DFT results

Calculations on amorphous Ge21Si18S61 with r2SCAN (remark: a learned potential made the glass) yield a static dielectric constant of 7.48. With r2SCAN+rVV10, we obtain for (SnO2)0.491(In2O3)0.17(ZnO)0.339 glass (remark: a learned potential made the glass) a mass density (ρ) of 6.488 g/cc, an E-modulus of 115 GPa, a mean number of nearest neighbours around a cation of 5.39, a bond length (mean) of 2.077 Å and an energy of formation of -1.73 eV per atom. Calculations on amorphous Ga28Ge22Se35Te15 with r2SCAN with HSE06's shift (remark: a learned potential made the glass; this method failed a lab check: Tauc gap, between like materials) yield a theoretical optical band gap (Tauc) of 0.972 eV. Calculations on amorphous Si72Ca17Y11 oxynitride with 59% N with r2SCAN (remark: a learned potential made the glass) yield a static dielectric constant of 10.6. With r2SCAN with HSE06's shift, we obtain for amorphous Ge38S62 (remark: a learned potential made the glass; this method failed a lab check: Tauc gap, between like materials) a theoretical optical band gap (Tauc) of 2.16 eV. Calculations on amorphous Zn67Sn19Ga14 oxide with r2SCAN+rVV10 (remark: a learned potential made the glass) yield a mass density (ρ) of 5.808 g/cc, an E-modulus of 98.5 GPa, a mean number of nearest neighbours around a cation of 4.65, a bond length (mean) of 1.999 Å and an energy of formation of -1.67 eV per atom. Calculations on amorphous Hf86Ti14 oxide with r2SCAN+rVV10 (remark: a learned potential made the glass) yield a mass density (ρ) of 8.900 g/cc, an E-modulus of 160 GPa, a mean number of nearest neighbours around a cation of 6.39, a bond length (mean) of 2.086 Å and an energy of formation of -3.68 eV per atom. Calculations on (ZnO)0.389(MgO)0.292(SnO2)0.238(In2O3)0.081 glass with r2SCAN with HSE06's shift (remark: a learned potential made the glass) yield a refractive index at 633 nm of 1.992. Calculations on SiO0.687N0.875 glass with r2SCAN with HSE06's shift (remark: a learned potential made the glass) yield a theoretical optical band gap (Tauc) of 4.83 eV and a refractive index at 633 nm of 1.821. With r2SCAN with HSE06's shift, we obtain for Si0.85Ba0.15O0.705N0.763 glass (remark: a learned potential made the glass) a theoretical optical band gap (Tauc) of 4.93 eV and a refractive index at 633 nm of 1.755. With r2SCAN+rVV10, we obtain for amorphous Zr40Bi34Te26 oxide (remark: a learned potential made the glass) a mass density (ρ) of 6.321 g/cc, an E-modulus of 62.2 GPa, a mean number of nearest neighbours around a cation of 5.43, a bond length (mean) of 2.157 Å and an energy of formation of -2.24 eV per atom. Calculations on (Al2O3)0.316(HfO2)0.434(TiO2)0.25 glass with r2SCAN (remark: a learned potential made the glass) yield a static dielectric constant of 14.5. With r2SCAN with HSE06's shift, we obtain for Ge19Te17S64 glass (remark: a learned potential made the glass) a refractive index at 1550 nm of 2.450. With r2SCAN, we obtain for glassy Ta38Ti37Ni25 (remark: a learned potential made the glass) a mass density (ρ) of 10.56 g/cc, an average CN of 12.5, a bond length (mean) of 2.839 Å and an energy of formation of -0.0447 eV per atom. Calculations on (HfO2)0.533(Nb2O5)0.183(ZrO2)0.284 glass with r2SCAN (remark: a learned potential made the glass) yield a static dielectric constant of 23.1. Calculations on Si0.79B0.21O0.517N0.919 glass with r2SCAN with HSE06's shift (remark: a learned potential made the glass) yield a theoretical optical band gap (Tauc) of 4.81 eV and a refractive index at 633 nm of 1.831. Calculations on (La2O3)0.342(TiO2)0.658 glass with r2SCAN+rVV10 (remark: a learned potential made the glass) yield a mass density (ρ) of 5.262 g/cc, an E-modulus of 93.5 GPa, a mean number of nearest neighbours around a cation of 6.30, a bond length (mean) of 2.260 Å and an energy of formation of -3.60 eV per atom. With r2SCAN+rVV10, we obtain for amorphous C64Si22H14 at 2.324 g/cm³ (remark: a learned potential made the glass) an E-modulus of 181 GPa, an average CN of 3.49, a bond length (mean) of 1.715 Å, an energy of formation of 0.358 eV per atom and a calculated pressure of 2.4 GPa. Calculations on (HfO2)0.718(SiO2)0.256(La2O3)0.026 glass with r2SCAN (remark: a learned potential made the glass) yield a static dielectric constant of 14.6. Calculations on (Nb2O5)0.689(Al2O3)0.198(TiO2)0.113 glass with r2SCAN with HSE06's shift (remark: a learned potential made the glass) yield a theoretical optical band gap (Tauc) of 4.22 eV and a refractive index at 633 nm of 2.098. With r2SCAN, we obtain for Ge36Sb16Te31Se17 glass (remark: a learned potential made the glass) a static dielectric constant of 36.5. With r2SCAN with HSE06's shift, we obtain for Ge29Sb5Se66 glass (remark: a learned potential made the glass; this method failed a lab check: Tauc gap, between like materials) a theoretical optical band gap (Tauc) of 1.59 eV. With r2SCAN with HSE06's shift, we obtain for (Ga2O3)0.227(SnO2)0.405(SiO2)0.368 glass (remark: a learned potential made the glass) a theoretical optical band gap (Tauc) of 3.29 eV and a refractive index at 633 nm of 1.817. Calculations on amorphous La50Nb24Zr21Hf5 oxide with r2SCAN (remark: a learned potential made the glass) yield a static dielectric constant of 24.5. With r2SCAN+rVV10, we obtain for amorphous Zr65Nb35 oxide (remark: a learned potential made the glass) a mass density (ρ) of 5.040 g/cc, an E-modulus of 114 GPa, a mean number of nearest neighbours around a cation of 6.17, a bond length (mean) of 2.075 Å and an energy of formation of -3.34 eV per atom. Calculations on Ge26Si23Te51 glass with r2SCAN with HSE06's shift (remark: a learned potential made the glass; this method failed a lab check: Tauc gap, between like materials) yield a theoretical optical band gap (Tauc) of 0.801 eV. With r2SCAN+rVV10, we obtain for amorphous Ge17Si14Se57Te12 (remark: a learned potential made the glass) a mass density (ρ) of 3.979 g/cc, an E-modulus of 14.9 GPa, an average CN of 2.61, a bond length (mean) of 2.382 Å and an energy of formation of -0.246 eV per atom. With r2SCAN with HSE06's shift, we obtain for Ge32Te58Se10 glass (remark: a learned potential made the glass; this method failed a lab check: Tauc gap, between like materials) a theoretical optical band gap (Tauc) of 0.642 eV. Calculations on (ZrO2)0.947(Al2O3)0.053 glass with r2SCAN with HSE06's shift (remark: a learned potential made the glass) yield a theoretical optical band gap (Tauc) of 5.11 eV and a refractive index at 633 nm of 2.140. With r2SCAN, we obtain for Al0.82Hf0.18O0.667N0.615 glass (remark: a learned potential made the glass) a static dielectric constant of 11.2. With r2SCAN with HSE06's shift, we obtain for amorphous Hf56La44 oxide (remark: a learned potential made the glass) a theoretical optical band gap (Tauc) of 5.41 eV and a refractive index at 633 nm of 2.062. With r2SCAN, we obtain for amorphous Zr47Ti38Cu15 (remark: a learned potential made the glass) a mass density (ρ) of 6.080 g/cc, an average CN of 12.1, a bond length (mean) of 3.004 Å and an energy of formation of 0.0789 eV per atom.